Calculated properties

aluminum phosphate (P21, monoclinic), (001) slab, film 13.4 angstroms in thickness by DFT-PBEsol → E_vac − E_CBM 3.17 eV